Computed values

1. bare Cu(111) vs. methylated a-SiO2 as a SiOCH model (2.8 nm⁻² Si-CH3, 1.4 nm⁻² OH), initial uptake of tricarbonyl(2,3-dimethylbutadiene)ruthenium after the inhibitor butanethiol (100 Pa; a full layer wherever it stays), at 10 Pa precursor: transition-state theory on optB88-vdW//r2SCAN+rVV10 (no better than guessing on published processes) (remark: r2SCAN+rVV10 missed its lab check on sticking probabilities; first steps on ideal surfaces, not a film's selectivity; one patch of a glass that a learned potential made; the slab may have a lower form; this approach missed its lab check on selectivity; uptake on Cu(111) is rough; uptake on SiOCH may be too low) log10 uptake rate on Cu(111) minus log10 uptake rate on SiOCH at 150 °C -43.6